Simulation summary

- gaseous MnOF, name: fluorooxomanganese: binary-encounter-Bethe (BEB) theory on G0W0 levels//ωB97X-D3(BJ) (remark: not checked against measurements; spin-contaminated) electron-impact TICS at 100 eV 6.38 Å², electron-impact TICS at 200 eV 5.82 Å², electron-impact TICS at 500 eV 3.87 Å², electron-impact TICS at 1000 eV 2.48 Å²
- gaseous SbCl2(OtBu), name: (tert-butoxo)dichloroantimony: binary-encounter-Bethe (BEB) theory on Hartree-Fock orbitals with an ωB97M-V threshold (remark: not checked against measurements) electron-impact TICS at 100 eV 21.3 Å², electron-impact TICS at 200 eV 16.8 Å², electron-impact TICS at 500 eV 9.75 Å², electron-impact TICS at 1000 eV 5.89 Å²
- gaseous 1,3-C4F6, name: hexafluoro-1,3-butadiene: binary-encounter-Bethe (BEB) theory on G0W0 levels//ωB97X-D3(BJ) (remark: not checked against measurements) electron-impact TICS at 100 eV 13.2 Å², electron-impact TICS at 200 eV 12.0 Å², electron-impact TICS at 500 eV 7.91 Å², electron-impact TICS at 1000 eV 5.03 Å²
- gaseous In(OAc)3, name: tris(acetato)indium: binary-encounter-Bethe (BEB) theory on G0W0 levels//ωB97X-D3(BJ) (remark: not checked against measurements) electron-impact TICS at 100 eV 27.0 Å², electron-impact TICS at 200 eV 22.9 Å², electron-impact TICS at 500 eV 14.3 Å², electron-impact TICS at 1000 eV 8.86 Å²
- gaseous Si(nBu)F3, name: butyltrifluorosilane: binary-encounter-Bethe (BEB) theory on G0W0 levels//ωB97X-D3(BJ) (remark: not checked against measurements) electron-impact TICS at 100 eV 16.4 Å², electron-impact TICS at 200 eV 13.7 Å², electron-impact TICS at 500 eV 8.43 Å², electron-impact TICS at 1000 eV 5.21 Å²
- gaseous NiCl2, name: nickel dichloride: binary-encounter-Bethe (BEB) theory on G0W0 levels//ωB97X-D3(BJ) (remark: not checked against measurements) electron-impact TICS at 100 eV 9.37 Å², electron-impact TICS at 200 eV 7.85 Å², electron-impact TICS at 500 eV 4.94 Å², electron-impact TICS at 1000 eV 3.11 Å²
- gaseous c-C5HF7, name: 1,3,3,4,4,5,5-heptafluorocyclopentene: binary-encounter-Bethe (BEB) theory on G0W0 levels//ωB97X-D3(BJ) (remark: not checked against measurements) electron-impact TICS at 100 eV 15.7 Å², electron-impact TICS at 200 eV 14.4 Å², electron-impact TICS at 500 eV 9.48 Å², electron-impact TICS at 1000 eV 6.03 Å²
- gaseous AlMeCl2, name: dichloro(methyl)aluminium: binary-encounter-Bethe (BEB) theory on G0W0 levels//ωB97X-D3(BJ) (remark: not checked against measurements) electron-impact TICS at 100 eV 12.0 Å², electron-impact TICS at 200 eV 9.17 Å², electron-impact TICS at 500 eV 5.20 Å², electron-impact TICS at 1000 eV 3.11 Å²